With RPBE ΔSCF on r2SCAN+rVV10 geometries, we obtain for a Cl atom (in Cl2Si; bonded to Si; one of 2 alike) of reacted SiHCl3 (split into Cl2Si (on Ru), H (on Ru) and Cl (on Al and Ru)) on clean RuAl(110) slab (coverage 1.00 per nm²) (remark: not checked against measurements; other products may be lower) a Cl 2p3/2 binding energy shift relative to Cl bonded to Si in gas-phase SiHCl$_3$ (work function of the adsorbate-free surface added) of -3.33 eV.